DFT results

Task: estimate the GAM result for a neutral In vacancy in trigonal Ge₂In₃Mg₃Ni [P31m] (27-atom cell, from the pure elements) (remark: doubtful: it includes the strain energy of another functional's geometry).
Answer: formation energy E_f 0.95 eV

Task: estimate the PBEsol result for CrPd3Au2 [P2/m].
Answer: unit-cell parameter a 3.957 Å, cell parameter along the b axis 3.862 Å and c-axis length 6.270 Å

Q: What does vdW-DF give for rhombohedral N₅TiZr₄ [R-3m]?
A: The electronic DOS in a window of about ±0.4 eV centered on the Fermi energy is 0.362 states/eV per atom.

Task: estimate the PBEsol result for orthorhombic Co₂Ga₃Ti [Cmcm].
Answer: V/N 13.6 Å³/atom

Task: estimate the MACE-MPA-0 (machine-learned potential) result for orthorhombic Co₃Cu₃Ti₂ [Fmmm].
Answer: bulk modulus B0 174 GPa

Q: What does WC give for a neutral native Sn interstitial in tetragonal GaMg₄Sn₃ [P4/mmm] (32-atom cell) (remark: doubtful)?
A: The electronic DOS in a window of about ±0.4 eV centered on the Fermi energy is 0.431 states/eV per atom.

Task: estimate the WC result for the (100) surface of HfTi2Ga2 [P4/mbm] (7.2 Å film).
Answer: electronic DOS in a window of about ±0.2 eV centered on the Fermi energy 1.271 states/eV per atom

Q: What does PET-OMat-S+D3(BJ) (machine-learned potential) give for orthorhombic AlAsGa₃P₃(100) [Pmm2] (9.7 Å film)?
A: The surface energy is 1.01 J m-2.